Computed values

According to optB88-vdW, alpha-Sn (at a pressure of 1.5 GPa) has a density of states within about 0.2 eV of the Fermi level of 0.071 states/eV per atom.

At the DFT (PBE) level, Zr<sub>6</sub>BiSb in P-6m2 shows a density of states within about 0.2 eV of the Fermi level of 1.203 states/eV per atom.

According to TPSS, VFe<sub>2</sub>Hf in Fm-3m has a density of states within about 0.2 eV of the Fermi level of 0.862 states/eV per atom, a mean Fermi velocity of 2.805 10⁵ m/s, a spin polarisation near the Fermi level of 62.38 % and a largest spin moment on one atom of 0.872 μB.

At the WC level, ScNi<sub>2</sub>Si<sub>2</sub> in I4/mmm shows a density of states within about 0.2 eV of the Fermi level of 0.683 states/eV per atom.

At the r2SCAN meta-GGA level, Hf<sub>3</sub>Nb<sub>2</sub>N<sub>5</sub> in R-3m (at a pressure of 3 GPa) shows a density of states within about 0.2 eV of the Fermi level of 0.331 states/eV per atom.

According to rev-vdW-DF2, Au in Fm-3m has a density of states within about 0.2 eV of the Fermi level of 0.286 states/eV per atom, a mean Fermi velocity of 13.42 10⁵ m/s, a shear modulus (Hill average) of 20.50 GPa, a Young's modulus (Hill average) of 58.93 GPa, an elastic constant C11 of 171.4 GPa and an elastic constant C12 of 149.0 GPa. Experimentally, it has a shear modulus of 27 GPa (fcc), a Young's modulus of 78 GPa (fcc), a C11 of 196 GPa (single crystal) and a C12 of 157 GPa (single crystal, 298 K, adiabatic).

At the MS2 level, MnHg in Pm-3m (lattice fixed to that of MnZn) shows a density of states within about 0.2 eV of the Fermi level of 0.526 states/eV per atom, a mean Fermi velocity of 4.108 10⁵ m/s, a spin polarisation near the Fermi level of -21.72 % and a largest spin moment on one atom of 2.995 μB.

At the DFT (PBEsol) level, MgAu in Pm-3m (lattice fixed to that of LiAu) shows a density of states within about 0.2 eV of the Fermi level of 0.242 states/eV per atom.